Computed values

B2O3 (space group Aea2, no. 41), non-spin-polarized by DFT-r2SCAN => theoretical density 3.15 g cm⁻³, cohesive energy 6.70 eV per atom; vs measured: B2O3 (amorphous): density = 1812 kg/m³ (298 K); B2O3 (phase not stated): cohesive energy = 754.43 kcal/mol (single crystal, atomization enthalpy at 298.15 K)
ReF4 (space group P2/c) by DFT-r2SCAN => theoretical density 5.91 g cm⁻³, energy above the convex hull of competing phases 81 meV atom⁻¹, cohesive energy 4.34 eV per atom; vs measured: ReF4 (tetragonal): density = 7.49 g/cm³ (298 K)
Ca3Mn2As2F4 (space group I4/mmm) by DFT-r2SCAN => theoretical density 4.22 g cm⁻³, energy above the convex hull of competing phases -2 meV atom⁻¹, cohesive energy 4.73 eV per atom
Ta2Co (space group Pnma, no. 62) by DFT-PBE => theoretical density 14.86 g cm⁻³, energy above the convex hull of competing phases 180 meV atom⁻¹, cohesive energy 7.17 eV per atom, density of states at the Fermi level 1.01 per eV per atom
LuBi(BO3)2 (space group P21/m, no. 11) by DFT-r2SCAN => theoretical density 7.58 g cm⁻³, energy above the convex hull of competing phases 74 meV atom⁻¹, cohesive energy 6.19 eV per atom
MgMn19O20 (space group C2/m) by r2SCAN+U => theoretical density 5.29 g cm⁻³, energy above the convex hull of competing phases 6 meV atom⁻¹
CaAlBO4 (space group I-4) by DFT-r2SCAN => theoretical density 3.06 g cm⁻³, energy above the convex hull of competing phases 173 meV atom⁻¹, cohesive energy 6.30 eV per atom
Cs2CrF4 (space group C2/m) by r2SCAN+U => theoretical density 4.12 g cm⁻³, energy above the convex hull of competing phases 84 meV atom⁻¹